{"formula": "MoO2Cl2 adsorbed on fluorinated wurtzite ZnO(10-10), with 11.9 F per nm²", "case": "coverage 0.75 per nm², reacted: split into MoO2Cl (on F, O and Zn) and Cl (on Zn), 1 Mo-Cl bond opened", "xc": "r2SCAN+rVV10", "remark": "not checked against measurements; the surface is metastable, as it has a lower form; other products may be lower", "reactive chemisorption energy, gas-phase reference (negative = exothermic) [eV]": -1.87}